Calculated properties

When an In atom (bonded to 5 O; 2.97 Å from the defect) at interstitial H (charge -1; as H on metal; nearest metals Zn at 1.6 Å, In at 1.9 Å, In at 3.0 Å, In at 3.4 Å and In at 3.5 Å) in In-Ga-Zn oxide (amorphous, 3:1:1 metal atomic ratio) is calculated with r²SCAN (remark: such values missed their lab check, which had only other elements; a learned potential made the glass; usually not the lowest form at this charge), the quadrupole coupling C_Q of ¹¹⁵In is -198 MHz and the field-gradient asymmetry η is 0.33.